r²SCAN+rVV10 predicts that tricarbonyl(trimethylenemethane)ruthenium adsorbed on amorphous SiO2 with 4.1 Si-CH3 per nm² (1.45 nm² cell) (remark: one patch of a glass that a learned potential made; the slab may have a lower form) has a minimum H(molecule)–Si(surface) distance of 3.10 angstrom and a total Bader charge of the adsorbed molecule of -0.01 e.
r²SCAN+rVV10 predicts that bis(ethylcyclopentadienyl)ruthenium adsorbed on a-Si3N4 with 4.3 NH2/nm² and 4.3 NH/nm² (1.16 nm² cell) (remark: crowded by its periodic images; one patch of a glass that a learned potential made; the slab has a lower form) has a minimum H(molecule)–Si(surface) distance of 2.65 angstrom and a total Bader charge of the adsorbed molecule of -0.01 e.